Calculated properties

compound & system & theory & remark & result \\
\hline
Ti substituting for Co at the coincidence interface of Si-terminated CoSi$_{2}$(111) with Si-terminated 3C-SiC(111) & interfacial solute density of one atom per 1.10 nm², 9:13 surface cells in coincidence at 13.9°, SiC side strained by 1.5% and 1.5% & DFT (PBEsol) & the same calculation in r2SCAN missed its lab check; an idealized interface, with no sites tried inside the SiC; may depend strongly on the coverage & Rice-Wang change in cleavage work per impurity atom (negative when embrittling), impurity left on the CoSi$_{2}$ side of the cleaved interface 0.15 eV \\
heavily doped InGaZnO$_{4}$ (R3m) in which 1.4×10²¹ lutetium atoms per cm³ replace 11.1% of the zinc atoms & periodically doped crystal, Ga and Zn segregated by layer, neutral dopants, cell held at the pristine r2SCAN size and shape, no spin-orbit interaction & HSE06 on r2SCAN geometries & this method missed its lab check & Fermi energy E$_{F}$ above the valence-band maximum (VBM) 4.367 eV; doping-induced increase in optical bandgap 1.385 eV; electron optical mass 0.445 m_0; Drude plasma frequency 2.05 eV \\